First-principles data

Formula & Space group & Case & Functional & Remark & Result \\
\hline
VPt$_{14}$Zn & P4/mmm, no. 123 & Au dopant on a Pt site (site 1 of 5), 1 in 28 & r2SCAN+rVV10 & - & N(E) within ~0.4 eV of E$_{F}$ 0.931 states/eV per atom \\
Na$_{3}$Bi(10-10) surface & P-3c1, no. 165 & 13.5 Å film & PBEsol & - & work function φ 3.48 eV \\
SnSi$_{5}$C$_{4}$Ge$_{2}$ & Pmm2, no. 25 & B dopant on a C site (site 1 of 4), 1 in 16 & r2SCAN & - & energy of substitution -0.56 eV \\
Ca$_{2}$Pd$_{3}$AgAs$_{4}$ & P-4m2, no. 115 & neutral native Ag interstitial, 40-atom cell & PBEsol & - & N(E) within ~0.4 eV of E$_{F}$ 0.345 states/eV per atom \\
NaCuBrI(11-20) surface & P3m1, no. 156 & 6.5 Å film & AM05 & - & valence band maximum below the vacuum level 5.19 eV \\
YSI & Pmmn & sheet, 1 layer & HISS & - & valence band maximum below the vacuum level 7.70 eV \\
Cs$_{2}$PdS$_{2}$ & Cmc2$_{1}$, no. 36 & - & r2SCAN+D3(BJ) & - & V/N 29.6 Å^3/atom \\
3C-SiC & F-43m & Mn substituting for Si, 1 in 16 & HSE06 & doubtful: it includes the strain energy of another functional's geometry & energy of substitution 3.98 eV \\
Ru$_{2}$Al$_{3}$ & I4/mmm, no. 139 & Li dopant on a Ru site, 25% Li & r2SCAN+rVV10 & - & N(E) within ~0.4 eV of E$_{F}$ 0.326 states/eV per atom \\
VRh$_{5}$ & - & (010)-oriented film, about 11 Å thick & LDA & - & N(E) within ~0.2 eV of E$_{F}$ 0.991 states/eV per atom \\
Zr$_{2}$Ge$_{3}$SiN$_{8}$ & R3m, no. 160 & - & Hartree-Fock & - & computed largest E$_{g}$ near the Fermi energy 10.09 eV; computed ε(lowest unoccupied) − ε(highest occupied) 10.09 eV \\
LaZrSbO$_{6}$ & P312, no. 149 & - & r2SCAN+D3(BJ)-ATM & - & formation energy -2.95 eV per atom \\
In$_{3}$Ga$_{3}$S$_{2}$Se$_{4}$ & P3m1, no. 156 & Cl dopant on a Se site (site 1 of 4), 1 in 12 & r2SCAN+D3(BJ) & - & lattice parameter along the a axis 3.815 Å; lattice parameter c 24.55 Å; average distance from the impurity site to the 3 nearest atoms 2.686 Å; per-atom volume change ΔV/V$_{0}$ -0.382 % \\
Ag$_{2}$HgSiSeTe$_{3}$ & Cm, no. 8 & - & HSE06 & - & lattice parameter along the a axis 8.812 Å; unit cell dimension b 8.778 Å; lattice parameter c 7.596 Å; crystallographic density D$_{x}$ 6.227 g/cm^3; mean nearest-neighbour distance 2.532 Å; mean nearest-neighbour (NN) distance of mercury for a coordination number of 4 2.871 Å \\
MoReS4 & Cm & sheet, 2 layers & HSE03 & - & computed direct gap E$_{g}$,dir 1.029 eV \\
Pt$_{3}$AuSb$_{8}$ & R-3, no. 148 & - & HISS & - & N(E) within ~0.4 eV of E$_{F}$ 0.240 states/eV per atom \\